Simulation summary

Formula	Space group	Functional	Result	experiment
Ca3P2 (calcium phosphide)	C2/m	HSE	theoretical lowest direct bandgap 2.56 eV	-
chalcopyrite silver aluminum disulfide	I-42d	HSE	theoretical lowest direct bandgap 3.19 eV	band gap 3.13 eV (chalcopyrite)
PbZrO3 (lead zirconium oxide)	I4/m	HSEsol	theoretical lowest direct bandgap 3.24 eV; mass per unit volume 6.82 g/cm^3; energy relative to competing phases 111 meV per atom	PbZrO3 (Pbam): density 8.3 g/cm³
SrTa2O6 (strontium metatantalate)	Pnma	HSE	theoretical lowest direct bandgap 4.86 eV	band gap 4.4 eV (orthorhombic)
CdZn3Te4	P-43m	r2SCAN+rVV10	theoretical lowest direct bandgap 1.57 eV	-
Al8Te12S3	C2/c	HSE	theoretical lowest direct bandgap 1.04 eV; theoretical E_g^SOC 0.99 eV	-
Bi4GeS7	P-3m1	HSE06+D3	theoretical lowest direct bandgap 1.06 eV; theoretical E_g^SOC 0.48 eV; mass per unit volume 6.60 g/cm^3; energy relative to competing phases 65 meV per atom	-
Hg3OCl4	P213	HSE	theoretical lowest direct bandgap 2.97 eV; theoretical E_g^SOC 2.66 eV	-
Bi2MgO5	Pbca	HSE	theoretical lowest direct bandgap 1.68 eV	-
Hg2ZnSe3	Cc	HSE	theoretical lowest direct bandgap 0.57 eV	-
Ag3AsTe2S2	C2	HSE	theoretical lowest direct bandgap 1.09 eV; theoretical E_g^SOC 1.08 eV	-
PbFeO(BO3)	Pnma	HSE	theoretical lowest direct bandgap 3.57 eV; theoretical E_g^SOC 3.51 eV	-
Rb8Ta6O19	I4/m	HSE	theoretical lowest direct bandgap 5.04 eV	-
HfOS (hafnium oxysulfide)	P4/nmm	HSE	theoretical lowest direct bandgap 1.99 eV	-
γ-SnF2	P41212	HSE06+D3	theoretical lowest direct bandgap 4.91 eV; theoretical E_g^SOC 4.13 eV; mass per unit volume 4.83 g/cm^3; energy relative to competing phases -13 meV per atom	SnF2 (monoclinic, C2/c): density 4.8749 g/cm³ (single crystal, 293 K, buoyancy)
half-Heusler TaRuSb	-	HSE	theoretical lowest direct bandgap 2.61 eV; theoretical E_g^SOC 1.27 eV	-